Calculated properties

AM05 gives tetragonal strontium nickel germanide SrNi<sub>2</sub>Ge<sub>2</sub> in I4/mmm, no. 139 (at 6 GPa) a mean atomic volume of 16.4 Å³ per atom. PBE predicts that hexagonal WC has a density of electronic states g(E) within roughly 0.2 eV on either side of the Fermi level of 0.143 states/eV per atom. Measurements on Mn2P (hexagonal, P-62m) find an ordered moment of 0.02 μB (for Mn, 4.2 K, Mn I site). LAK gives hexagonal manganese phosphide Mn<sub>2</sub>P in P-62m, no. 189 (spins ferromagnetic) a density of electronic states g(E) within roughly 0.2 eV on either side of the Fermi level of 0.674 states/eV per atom, a spin polarization near the Fermi level of -71.21 % and a highest spin moment of any atom of 3.163 μB. LDA predicts that Mg3Cd in Pm-3m (on the lattice of Mg3Tm) has a density of electronic states g(E) within roughly 0.2 eV on either side of the Fermi level of 0.502 states/eV per atom and an average v<sub>F</sub> of 10.56 10⁵ m/s. MACE-MPA-0 (machine-learned potential) predicts that hexagonal manganese cobalt phosphide MnCoP in P-62m, no. 189 has a lowest q = 0 optical phonon frequency ν<sub>opt</sub> (minus sign if imaginary) of 130.6 cm^-1. PET-OMat-S (machine-learned potential) predicts that hexagonal W-Mo-Co compound WMoCo<sub>6</sub> in P-6m2, no. 187 has a formation enthalpy of -0.08 eV atom⁻¹. PBEsol gives orthorhombic zirconium tantalum titanium silicide ZrTa<sub>2</sub>TiSi<sub>4</sub> in Pmm2, no. 25 (remark: doubtful) a formation enthalpy of -0.43 eV atom⁻¹. optB88-vdW predicts that trigonal Pt<sub>2</sub>SSe<sub>3</sub> in P3m1, no. 156 (+2.4% uniaxial strain along [11-20]) (remark: doubtful) has a density of electronic states g(E) within roughly 0.2 eV on either side of the Fermi level of 0.212 states/eV per atom. r2SCAN gives trigonal CO<sub>2</sub> in P3<sub>2</sub>21, no. 154 an energy per atom referenced to the P6422 structure of -171.4 meV atom⁻¹. PBEsol gives monoclinic Al<sub>2</sub>Ga<sub>2</sub>P<sub>3</sub>As in Pm, no. 6 (at 0.5 GPa) a mean atomic volume of 20.8 Å³ per atom. MACE-MPA-0+D3(BJ) (machine-learned potential) gives trigonal indium gallium telluride InGa<sub>3</sub>Te<sub>4</sub> in P3m1, no. 156 (-1% uniaxial strain along [1-100]) a strain energy E<sub>s</sub> of 0.531 meV atom⁻¹ and a tension-positive uniaxial stress of -0.561 GPa. Experiment gives Si (Fd-3m) a shear modulus of 65 GPa, a Young's modulus of 165 GPa (single crystal, whisker), a Poisson's ratio of 0.27 (298 K), a microindentation hardness of 11.27 GPa and a longitudinal speed of sound of 8430 m/s. Tersoff (force field) gives open-framework Si (Si24) in Cmcm a Voigt–Reuss–Hill shear modulus of 36.32 GPa, a VRH Young's modulus of 95.13 GPa, an energy relative to the lonsdaleite phase of 197.0 meV atom⁻¹, a Poisson's ratio ν<sub>H</sub> in the Hill approximation of 0.310, a Vickers hardness (empirical model) of 5.484 GPa and an isotropic aggregate V<sub>P</sub> of 7.880 km s⁻¹. PBEsol predicts that rhombohedral magnesium zinc oxide MgZnO<sub>2</sub> in R-3m, no. 166 has a lowest q = 0 optical phonon frequency ν<sub>opt</sub> (minus sign if imaginary) of 110.5 cm^-1, a mean clamped-ion dielectric constant of 4.108, an orientationally averaged refractive index in the long-wavelength limit of 2.027 and a double refraction (n<sub>e</sub> − n<sub>o</sub>) of -0.039. PBE predicts that rhombohedral HgCdSeTe in R3m, no. 160 has a formation enthalpy of -0.18 eV atom⁻¹. Measurements on AuI (P42/ncm) find a density of 8.25 g/cm³ (293 K, pycnometry). PBEsol gives cubic gold iodide AuI in F-43m, no. 216 a density ρ of 8.323 g cm⁻³, an average nearest-neighbor distance of 2.758 Å, a lattice constant a of 6.370 Å and a mean bond length between the Au site and its 4 nearest neighbours of 2.758 Å. rSCAN predicts that rhombohedral barium rhodium manganese oxide Ba<sub>3</sub>RhMn<sub>2</sub>O<sub>9</sub> in R3m, no. 160 (remark: doubtful) has a density of electronic states g(E) within roughly 0.4 eV on either side of the Fermi level of 0.272 states/eV per atom and a spin polarization near the Fermi level of -68.46 %. LAK predicts that cubic Co-Ni-Al compound CoNiAl in F-43m, no. 216 (remark: doubtful: it includes the strain energy of another functional's geometry) has a formation enthalpy of 0.14 eV atom⁻¹. TPSS gives tetragonal Co-Sn compound CoSn<sub>3</sub> in P4<sub>2</sub>/mnm, no. 136 a magnetization M of 0.22 Bohr magnetons per atom. PET-OMat-S (machine-learned potential) predicts that trigonal Co-Ni-Cu compound CoNiCu<sub>2</sub> in P3m1, no. 156 has an elastic tensor component C<sub>44</sub> of 50.90 GPa, a Poisson's ratio ν<sub>H</sub> in the Hill approximation of 0.328, an isotropic aggregate V<sub>P</sub> of 5.321 km s⁻¹, a polycrystalline shear wave velocity of 2.695 km s⁻¹ and an elastic-constant Debye temperature T<sub>D</sub> of 400.7 K. HSE06 gives trigonal In<sub>2</sub>Ga<sub>2</sub>Se<sub>3</sub>Te in P3m1, no. 156 (+2.4% shear strain between [11-20] and [0001]) a calculated E<sub>g</sub> (direct) of 0.598 eV. PBE predicts that monoclinic Co-Pd-Al compound Co<sub>2</sub>Pd<sub>11</sub>Al<sub>5</sub> in C2/m, no. 12 has a magnetization M of 0.16 Bohr magnetons per atom. MACE-MPA-0 (machine-learned potential) predicts that monoclinic MnCrB<sub>7</sub>C in Pm, no. 6 has a bulk modulus of 281 GPa. PBE+U predicts that rhombohedral lithium magnesium manganese oxide LiMg<sub>2</sub>Mn<sub>3</sub>O<sub>8</sub> in R3m, no. 160 has a formation enthalpy of -2.33 eV atom⁻¹. SevenNet-l3i5 (machine-learned potential) predicts that orthorhombic indium aluminum nitride InAlN<sub>2</sub> in Pmn2<sub>1</sub>, no. 31 has a mean atomic volume of 13.1 Å³ per atom.